compound, space group, system, method, theoretical bandgap [eV]
orthorhombic cyclooctasulfur oxide, "Pca21, #29", at 2 GPa, r²SCAN+D3(BJ), 2.35